Relaxed structures from a DFT study of Hf(CH3) adsorbed on Si-terminated HfSi(210) (axes b < c < a)

They can include metastable forms and reference structures, such as a clean host or a free molecule. Learned potentials proposed many of the starting structures, and made any amorphous part.

A slab (CH3Hf25Si24), relaxed in rev-vdW-DF2 with the first 20 atoms held:
53
Lattice="11.48 0 0 -4.7718 9.3161 0 0 0 22.5" pbc="T T F"
Si 0.788 1.233 6
Si 4.815 4.577 6
Si -1.598 5.891 6
Si 2.429 9.235 6
Hf 9.566 1.217 6.156
Hf 3.223 2.393 6.156
Hf 7.18 5.875 6.156
Hf 0.837 7.051 6.156
Hf 6.514 2.595 6.669
Hf 0.172 3.771 6.669
Hf 4.129 7.253 6.669
Hf -2.214 8.428 6.669
Si 4.923 0.411 6.825
Si 8.95 3.754 6.825
Si 2.537 5.069 6.825
Si 6.564 8.412 6.825
Si 2.329 3.303 8.543
Si 7.395 4.618 8.543
Si -0.057 7.961 8.543
Si 5.009 9.276 8.543
Hf 0.77 1.083 8.701
Hf 4.675 4.61 8.764
Hf -1.668 5.785 8.76
Hf 2.301 9.268 8.762
Hf 4.031 1.331 9.248
Hf 9.153 2.497 9.228
Hf 6.795 7.148 9.242
Si 0.07 3.8 9.297
Hf 1.655 6.018 9.254
Si 4.067 7.187 9.35
Si 6.441 2.524 9.365
Si -2.305 8.417 9.403
Si -0.211 2.041 10.943
Hf 2.166 3.295 11.243
Hf 7.369 4.521 11.206
Hf -0.135 7.985 11.199
Hf 4.977 9.173 11.21
Si 4.928 3.319 11.357
Si -2.533 6.733 11.384
Si 2.562 7.985 11.351
Hf 6.738 1.253 11.634
Hf -0.776 4.694 11.62
Hf 4.343 5.906 11.623
Hf 1.533 0.156 11.749
Si 4.024 1.169 12.045
Si 6.644 7.175 12.037
Si 1.601 5.856 12.09
Si 9.08 2.541 12.175
Hf 0.138 2.294 13.41
C 1.12 0.471 14.235
H -3 8.891 14.155
H 0.228 0.125 14.804
H 1.707 1.172 14.885

A slab (CH3Hf25Si24), relaxed in rev-vdW-DF2 with the first 20 atoms held:
53
Lattice="11.48 0 0 -4.7718 9.3161 0 0 0 22.5" pbc="T T F"
Si 0.788 1.233 6
Si 4.815 4.577 6
Si -1.598 5.891 6
Si 2.429 9.235 6
Hf 9.566 1.217 6.156
Hf 3.223 2.393 6.156
Hf 7.18 5.875 6.156
Hf 0.837 7.051 6.156
Hf 6.514 2.595 6.669
Hf 0.172 3.771 6.669
Hf 4.129 7.253 6.669
Hf -2.214 8.428 6.669
Si 4.923 0.411 6.825
Si 8.95 3.754 6.825
Si 2.537 5.069 6.825
Si 6.564 8.412 6.825
Si 2.329 3.303 8.543
Si 7.395 4.618 8.543
Si -0.057 7.961 8.543
Si 5.009 9.276 8.543
Hf 2.301 9.299 8.694
Hf 0.733 1.099 8.77
Hf 4.692 4.59 8.753
Hf -1.645 5.763 8.764
Hf 4.028 1.339 9.241
Hf 1.633 5.967 9.221
Hf 9.181 2.488 9.251
Hf 6.814 7.143 9.26
Si 4.085 7.155 9.316
Si 6.459 2.52 9.396
Si 0.075 3.746 9.357
Si -2.302 8.417 9.354
Si 2.508 7.957 10.972
Hf 2.232 3.33 11.195
Hf 7.373 4.54 11.201
Hf -0.142 7.999 11.211
Hf 4.913 9.145 11.237
Si -0.168 2.053 11.364
Si 4.95 3.328 11.378
Si -2.522 6.729 11.351
Hf 1.599 0.076 11.64
Hf -0.787 4.723 11.638
Hf 6.758 1.167 11.67
Hf 4.34 5.953 11.655
Si 9.027 2.57 12.05
Si 3.987 1.196 12.059
Si 1.625 5.873 12.129
Si 6.676 7.194 12.082
Hf 2.856 8.014 13.52
C 3.536 8.434 15.58
H 4.564 8.843 15.578
H 2.892 9.178 16.085
H 3.551 7.524 16.211

A slab (CH3Hf25Si24), relaxed in rev-vdW-DF2 with the first 20 atoms held:
53
Lattice="11.48 0 0 -4.7718 9.3161 0 0 0 22.5" pbc="T T F"
Si 0.788 1.233 6
Si 4.815 4.577 6
Si -1.598 5.891 6
Si 2.429 9.235 6
Hf 9.566 1.217 6.156
Hf 3.223 2.393 6.156
Hf 7.18 5.875 6.156
Hf 0.837 7.051 6.156
Hf 6.514 2.595 6.669
Hf 0.172 3.771 6.669
Hf 4.129 7.253 6.669
Hf -2.214 8.428 6.669
Si 4.923 0.411 6.825
Si 8.95 3.754 6.825
Si 2.537 5.069 6.825
Si 6.564 8.412 6.825
Si 2.329 3.303 8.543
Si 7.395 4.618 8.543
Si -0.057 7.961 8.543
Si 5.009 9.276 8.543
Hf 4.685 4.644 8.695
Hf 2.306 9.252 8.749
Hf 0.739 1.103 8.761
Hf -1.657 5.758 8.772
Hf 4.025 1.312 9.223
Hf 1.64 5.998 9.24
Hf 6.796 7.147 9.244
Si 6.478 2.503 9.322
Hf 9.2 2.481 9.252
Si 0.082 3.761 9.345
Si 4.069 7.18 9.391
Si -2.31 8.406 9.354
Si 4.886 3.306 10.968
Hf 2.234 3.34 11.205
Hf -0.15 7.992 11.191
Hf 4.989 9.196 11.187
Si -0.132 2.069 11.344
Hf 7.314 4.488 11.35
Si -2.544 6.723 11.372
Si 2.567 7.982 11.371
Hf 1.604 0.073 11.633
Hf 6.71 1.279 11.65
Hf -0.783 4.728 11.626
Hf 4.354 5.823 11.661
Si 6.633 7.24 12.021
Si 4.005 1.222 12.117
Si 9.08 2.494 12.057
Si 1.596 5.852 12.068
Hf 5.354 3.408 13.45
C 7.134 4.447 14.039
H 8.07 5.019 13.999
H 7.346 3.519 14.648
H 6.394 5.095 14.598

A slab (CH3Hf25Si24), relaxed in rev-vdW-DF2 with the first 20 atoms held:
53
Lattice="11.48 0 0 -4.7718 9.3161 0 0 0 22.5" pbc="T T F"
Si 0.788 1.233 6
Si 4.815 4.577 6
Si -1.598 5.891 6
Si 2.429 9.235 6
Hf 9.566 1.217 6.156
Hf 3.223 2.393 6.156
Hf 7.18 5.875 6.156
Hf 0.837 7.051 6.156
Hf 6.514 2.595 6.669
Hf 0.172 3.771 6.669
Hf 4.129 7.253 6.669
Hf -2.214 8.428 6.669
Si 4.923 0.411 6.825
Si 8.95 3.754 6.825
Si 2.537 5.069 6.825
Si 6.564 8.412 6.825
Si 2.329 3.303 8.543
Si 7.395 4.618 8.543
Si -0.057 7.961 8.543
Si 5.009 9.276 8.543
Hf 4.688 4.644 8.7
Hf 2.308 9.24 8.738
Hf 0.738 1.106 8.76
Hf -1.655 5.76 8.77
Hf 4.024 1.311 9.224
Hf 1.638 5.997 9.243
Hf 6.794 7.147 9.25
Si 6.477 2.488 9.332
Hf 9.194 2.481 9.256
Si 0.078 3.761 9.348
Si 4.071 7.181 9.39
Si -2.314 8.407 9.353
Si 4.881 3.304 10.971
Hf 2.231 3.346 11.206
Hf -0.155 7.996 11.195
Hf 4.985 9.2 11.197
Si -0.133 2.076 11.342
Hf 7.291 4.49 11.256
Si -2.555 6.717 11.365
Si 2.561 7.988 11.373
Hf 1.579 0.059 11.63
Hf -0.786 4.74 11.632
Hf 4.369 5.827 11.647
Hf 6.724 1.288 11.723
Si 6.632 7.226 12.049
Si 3.97 1.221 12.102
Si 9.077 2.552 12.053
Si 1.608 5.856 12.073
Hf 5.346 3.243 13.453
H 7.143 0.645 14.11
C 6.565 1.578 14.277
H 5.709 1.268 14.926
H 7.247 2.235 14.863

A slab (CH3Hf25Si24), relaxed in rev-vdW-DF2 with the first 20 atoms held:
53
Lattice="11.48 0 0 -4.7718 9.3161 0 0 0 22.5" pbc="T T F"
Si 0.788 1.233 6
Si 4.815 4.577 6
Si -1.598 5.891 6
Si 2.429 9.235 6
Hf 9.566 1.217 6.156
Hf 3.223 2.393 6.156
Hf 7.18 5.875 6.156
Hf 0.837 7.051 6.156
Hf 6.514 2.595 6.669
Hf 0.172 3.771 6.669
Hf 4.129 7.253 6.669
Hf -2.214 8.428 6.669
Si 4.923 0.411 6.825
Si 8.95 3.754 6.825
Si 2.537 5.069 6.825
Si 6.564 8.412 6.825
Si 2.329 3.303 8.543
Si 7.395 4.618 8.543
Si -0.057 7.961 8.543
Si 5.009 9.276 8.543
Hf 2.301 9.299 8.694
Hf 0.733 1.099 8.77
Hf 4.692 4.59 8.753
Hf -1.645 5.763 8.764
Hf 4.028 1.339 9.241
Hf 1.632 5.967 9.22
Hf 9.181 2.488 9.251
Hf 6.814 7.143 9.26
Si 4.085 7.155 9.316
Si 6.459 2.521 9.396
Si 0.074 3.746 9.357
Si -2.302 8.417 9.354
Si 2.508 7.957 10.972
Hf 2.232 3.33 11.195
Hf 7.373 4.541 11.201
Hf -0.142 7.999 11.211
Hf 4.913 9.145 11.237
Si -0.168 2.053 11.364
Si 4.949 3.328 11.378
Si -2.522 6.729 11.351
Hf 1.599 0.076 11.641
Hf -0.787 4.723 11.638
Hf 6.758 1.168 11.67
Hf 4.34 5.953 11.655
Si 9.027 2.57 12.05
Si 3.987 1.196 12.059
Si 1.624 5.872 12.128
Si 6.676 7.195 12.082
Hf 2.854 8.014 13.52
C 3.535 8.437 15.579
H 4.518 8.943 15.571
H 2.834 9.102 16.119
H 3.649 7.516 16.181
